Simulation summary

| crystal | space group | case | theory | result |
|---|---|---|---|---|
| Al2B2N2SbAs | Cm, No. 8 | lattice fixed to that of Ga2B2N2SbAs | GGA-PBEsol | DOS within ~0.2 eV of EF 0.051 states/eV per atom |
| Cu2HgSnSe3Te | Cm, No. 8 | -1% equibiaxial strain in (010) | r2SCAN+D3(BJ)-ATM | DOS within ~0.2 eV of EF 0.059 states/eV per atom; strain energy per atom 1.575 meV/atom; average of the two in-plane principal stresses (tension taken as positive) -0.975 GPa |
| YTiNbIr2 | I-4m2, No. 119 | - | r2SCAN+D3(BJ)-ATM | DOS within ~0.2 eV of EF 0.644 states/eV per atom |
| ordered RuGe0.4Si0.6 | P4/mmm, No. 123 | - | r²SCAN | DOS within ~0.2 eV of EF 0.143 states/eV per atom |